Simulation summary

cubic germanium monoselenide by GGA-PBEsol → crystal density 5.851 g/cc, ⟨d_NN⟩ 2.781 Å, cell parameter a 5.563 Å, mean bond length between the Ge site and its 6 nearest neighbours 2.781 Å; vs lab value: a = 5.73 Å (high-temperature cubic B1); GeSe (Pnma): density = 5.6 g/cm³
TaNbSe5 [P2/m] by GGA-PBEsol → crystal density 5.665 g/cc, ⟨d_NN⟩ 2.426 Å, cell parameter a 6.181 Å, b-axis lattice constant 3.950 Å, cell length c 16.06 Å, lattice angle β of the conventional cell 90.03 degrees